Calculated properties

Cu(111) (clean surface), surface Cu atom (bonded to 9 Cu, and to Cl of the adsorbate; 0.1 Å above the adsorbate-free surface's top heavy atom; one of 3 alike) beside the adsorbed product of the step HfCl4 → HfCl3* + Cl*, at a coverage of 1.14/nm²
functional: r2SCAN ΔSCF on r2SCAN+rVV10 geometries
remark: its lab check passed, but had no case like this; the product may have lower forms
core-level Cu 2p3/2 binding energy (from the Fermi level, calibrated to one measured line): 932.55 eV
core-level Cu 2p3/2 binding-energy shift (relative to the substrate's own line): -0.25 eV
initial-state part of the Cu 2p3/2 shift (relative to the substrate's own line): -0.36 eV
final-state (screening) part of the Cu 2p3/2 shift (relative to the substrate's own line): 0.11 eV